First-principles data

crystal & case & method & remark & result \\
\hline
polar orthorhombic HfO$_{2}$ whose cation sites are 6.25% Al and 6.25% Y, with 3.12% of the O sites vacant to compensate & zero stress, one Hf$_{28}$Al$_{2}$Y$_{2}$O$_{62}$ special quasirandom structure (SQS) & r²SCAN+rVV10 & not checked against measurements; the polar phase is strongly distorted & lattice parameter a 5.195 Å; b-axis length 5.050 Å; unit-cell parameter c 5.052 Å \\
the reaction Ni(PF3)3* → Ni(PF3)2* + PF3* on Si-terminated NiSi2(111) & - & harmonic transition-state theory on RPBE//rev-vdW-DF2 & the saddle has no imaginary mode on a rigid slab & lg(k$_{fwd}$/s⁻¹) at 200 °C 10.6; lg(k$_{fwd}$/s⁻¹) at 300 °C 10.9; lg(k$_{fwd}$/s⁻¹) at 400 °C 11.1; log10 k$_{b}$ (s⁻¹ per site, unit coverages) at 300 °C 8.2 \\
metal-insulator-metal stack (amorphous HfO$_{2}$, TiN(001) electrodes, O excess of 5.2 atoms/nm²) & N atom (bonded to 5 Ti at 2.05 to 2.17 Å; 3.5 Å from the defect's centre; in the electrode's outer plane) at Al on Hf's site (3.1 Å into the amorphous HfO2 from the electrode's outer plane) in a stack & r²SCAN ΔSCF & atoms' shifts narrowly missed their lab check; one small model of the interface; the stack has a lower, rebuilt form; includes a wider rearrangement of the stack & N 1s core-level binding energy referenced to E$_{F}$ and calibrated against one experimental peak 396.38 eV; N 1s core-electron binding energy (CEBE) minus its mean inside the electrode without the defect -0.91 eV \\
aqueous-phase reaction of H2O with Si(OH)F$_{2}$-SiH$_{3}$ (Si cluster model) that breaks the Si-Si bond & model with 3 extra explicit waters, reacting associatively in pure water & r²SCAN-D4/SMD//B3LYP-D4 & this method missed its lab check & overall free-energy barrier ΔG‡ (25 °C, largest climb from the reactants or any earlier minimum) 84.3 kJ/mol; log10 of the Eyring rate constant per bond (s⁻¹) in pure water at 25 °C -2.0 \\